Calculated properties

ordered In₀.₇₅Ga₀.₂₅S (Cmmm) (at the lattice parameters of In₃GaSe₄) was studied in PBEsol, where its min. optical phonon freq. at Γ (imag. as negative) equals -154.9 cm^-1.

Within MACE-MPA-0 (machine-learned potential), CrFeSiGe (P2₁) is found to have a min. optical phonon freq. at Γ (imag. as negative) of 106.1 cm^-1.

TaP₂VO₁₀ (Amm2) was studied in CHGNet 0.3.0 (machine-learned potential), where its min. optical phonon freq. at Γ (imag. as negative) equals -440.9 cm^-1.

Ba₂PCl (R3̄m) was studied in PBEsol, where its min. optical phonon freq. at Γ (imag. as negative) equals 74.77 cm^-1.

Within r2SCAN+D3(BJ), InSbSe3 (R3m) is found to have a min. optical phonon freq. at Γ (imag. as negative) of 43.71 cm^-1.

TaMn2 (P63/mmc) (+0.8% biaxial strain in the (0001) plane) was studied in CHGNet 0.3.0 (machine-learned potential), where its min. optical phonon freq. at Γ (imag. as negative) equals 32.57 cm^-1.

zinc-blende GaAs (F4̄3m) (uniaxial [110] strain of +3%) was studied in GFN1-xTB (tight binding), where its min. optical phonon freq. at Γ (imag. as negative) equals 199.7 cm^-1.

Al₄PAsSb₂ (P1) was studied in PET-OMat-S (machine-learned potential), where its min. optical phonon freq. at Γ (imag. as negative) equals 52.78 cm^-1.

Within PBE, Al₃NiAg (P3m1) is found to have a min. optical phonon freq. at Γ (imag. as negative) of 119.8 cm^-1.

Within MACE-MPA-0 (machine-learned potential), W₃Ge₂Si₄ (Fmm2) is found to have a min. optical phonon freq. at Γ (imag. as negative) of 111.6 cm^-1.

Within rigid-ion Morse (force field), SiZrO4 (I-4m2) (-3.6% biaxial strain in the (001) plane) (remark: doubtful: it relaxed to a cell whose proportions differ from the given one's by over 8%) is found to have a min. optical phonon freq. at Γ (imag. as negative) of 117.4 cm^-1.

ZrGeO₄ (P2₁) was studied in rigid-ion Morse (force field) (remark: doubtful: it relaxed to a cell whose proportions differ from the given one's by over 8%), where its min. optical phonon freq. at Γ (imag. as negative) equals 96.79 cm^-1.

zinc-blende GaN (uniaxial [001] strain of +1.5%) was studied in PBE, where its min. optical phonon freq. at Γ (imag. as negative) equals 507.6 cm^-1, its ε_∞ (isotropic average) equals 6.181 and its long-wavelength refractive index n_∞ averaged over polarisation directions equals 2.486. In the lab, unstrained GaN (zinc blende, F-43m) shows an electronic permittivity of 5.35 (single crystal, 300 K). In the lab, unstrained GaN (zincblende, F-43m) shows a refractive index of 2.3 (at 1550 nm).

Within GFN1-xTB (tight binding), B1 SiC ((001)-plane biaxial strain: +3%, cell clamped out of plane) is found to have a min. optical phonon freq. at Γ (imag. as negative) of -79.60 cm^-1.

AlInAsSb (Pm) was studied in revPBE+D3(BJ), where its min. optical phonon freq. at Γ (imag. as negative) equals 48.72 cm^-1.

Within r2SCAN, ordered InAs₀.₅P₀.₅ (P4̄m2) is found to have a min. optical phonon freq. at Γ (imag. as negative) of 60.97 cm^-1.

Within PET-MAD-S 1.6 (machine-learned potential), ordered In₀.₅Ga₀.₅Sb (P3m1) ([112̄0]–[11̄00] shear strain: +4.5%) is found to have a min. optical phonon freq. at Γ (imag. as negative) of 40.30 cm^-1.

A sheet of Sb₄S₃SeTe₂ (+1% uniaxial strain along the shortest lattice vector) was studied in PET-OMat-S (machine-learned potential), where its min. optical phonon freq. at Γ (imag. as negative) equals 10.68 cm^-1.

MnVP2 (P-3m1) was studied in MACE-MPA-0 (machine-learned potential), where its min. optical phonon freq. at Γ (imag. as negative) equals 228.1 cm^-1.

Within r2SCAN, VFeSb (F-43m) is found to have a min. optical phonon freq. at Γ (imag. as negative) of 222.9 cm^-1.

Within PET-OMAD-S (machine-learned potential), Li2HgSn (F-43m) is found to have a min. optical phonon freq. at Γ (imag. as negative) of 106.4 cm^-1.

Within MACE-MPA-0 (machine-learned potential), WC-type MoC (uniaxial [0001] strain of -0.5%) is found to have a min. optical phonon freq. at Γ (imag. as negative) of 442.4 cm^-1.

InAuS₂ (C2/m) was studied in MACE-MPA-0 (machine-learned potential), where its min. optical phonon freq. at Γ (imag. as negative) equals -100.5 cm^-1.

Hf3Nb2CN4 (R-3m) was studied in PET-OMAD-S (machine-learned potential), where its min. optical phonon freq. at Γ (imag. as negative) equals 86.22 cm^-1.

Within MACE-MPA-0 (machine-learned potential), AlMn₂B (Pmn2₁) is found to have a min. optical phonon freq. at Γ (imag. as negative) of 108.0 cm^-1.

Within PET-OMat-S (machine-learned potential), SnPt₂Re₂Sb (R3m) is found to have a min. optical phonon freq. at Γ (imag. as negative) of 33.64 cm^-1.

Within PET-OMat-S+D3(BJ) (machine-learned potential), wurtzite AlSb is found to have a min. optical phonon freq. at Γ (imag. as negative) of 43.75 cm^-1.

Within MACE-MPA-0+D3(BJ) (machine-learned potential), RbNaO8Br2 (R3m) is found to have a min. optical phonon freq. at Γ (imag. as negative) of -126.2 cm^-1.

Within PBE+D3(BJ), portlandite (CaH₂O₂) ((0001)-plane biaxial strain: +4.5%, cell clamped out of plane) is found to have a min. optical phonon freq. at Γ (imag. as negative) of 222.8 cm^-1, an ε_∞ (isotropic average) of 2.658, a long-wavelength refractive index n_∞ averaged over polarisation directions of 1.630 and a signed birefringence (n_ε − n_ω) of -0.088. When unstrained CaH2O2 (P-3m1) is measured, the refractive index is 1.574 (at 589 nm). When unstrained CaH2O2 (portlandite, P-3m1) is measured, the size of the birefringence is 0.029 (optically negative).

scotlandite (PbSO₃) was studied in SevenNet-0 (machine-learned potential), where its min. optical phonon freq. at Γ (imag. as negative) equals 11.29 cm^-1.

SrGe₂O₅ (P1̄) was studied in rigid-ion Morse (force field) (remark: doubtful), where its min. optical phonon freq. at Γ (imag. as negative) equals 81.32 cm^-1.

HCoSe₂ (Cmcm) was studied in PET-OMat-S (machine-learned potential), where its min. optical phonon freq. at Γ (imag. as negative) equals -557.1 cm^-1.